DFT results

Q: What does r2SCAN give for tetragonal Ir4Mn(1 0 1) (space group I4/m) (outermost layer half a plane of Mn, subsurface Ir)?
A: The vertical relaxation of surface manganese (negative towards the centre of the slab) is -0.08 angstrom.

Task: estimate the r2SCAN+U result for Tutton salt Rb2Ni(SeO4)2·6H2O(1 0 -2) (outermost layer half a plane of H, subsurface half a plane of H and H).
Answer: surface energy per unit area 0.22 J/m²

Task: estimate the r2SCAN+rVV10 with HSE06 band edges result for F_O in triclinic C20H14O2 (space group P-1) (assuming phase equilibrium with the bulk decomposition products) (remark: further charges may be stable).
Answer: defect formation energy with E_F halfway between the VBM and CBM 0.86 eV

Q: What does r2SCAN+rVV10 give for monoclinic BiY5Te5(0 1 0) (space group C2/m) (outermost layer BiY5Te5, subsurface BiY5Te5)?
A: The surface energy per unit area is 0.53 J/m².

Task: estimate the HSE06 result for B_Ga–Be_Ga in gallium nitride (GaN).
Answer: total spin moment for q = 0 1 Bohr magnetons and total spin moment for q = -1 0 Bohr magnetons

Task: estimate the r2SCAN result for cubic Al2Nb3C(1 0 0) (space group P4_132) (outermost layer Nb, subsurface Al).
Answer: vertical relaxation of surface niobium (negative towards the centre of the slab) -0.13 angstrom

Q: What does r2SCAN give for a disordered solid solution of InxDy1−xTaO4 (x = 0.75) (space group P2/c)?
A: The atomic volume is 12.2 Å^3/atom.

Q: What does r2SCAN with HSE06 band edges give for Ce_Mg in tetragonal HfMgN2 (space group I4_1/amd)?
A: The (2+/+) charge transition level above the VBM is 1.77 eV, the (2+/+) charge transition level below the CBM is 0.01 eV, the (+/0) charge transition level above the VBM is 1.78 eV and the (+/0) charge transition level below the CBM is 0.00 eV.